Calculated properties

Cu2 Mn4 Ni1 Pd5 (I4/mmm) by MACE-MPA-0 (machine-learned potential) (remark: doubtful: the cell and its end members may not have kept one structure) => ΔH_mix relative to Mn2Pd3Cu (P4/mmm) and Mn2Ni3Cu (P4/mmm) 28.48 meV/atom